First-principles data

The Feᵢ defect in m-hafnia (net magnetization 3 μB (q = +1), 2 μB (q = 0)) was studied in HISS (remark: from an extrapolated curve; such values missed their lab check), where its structural relaxation energy of the q = 0 state from the atomic positions of the q = +1 state equals 1.12 eV.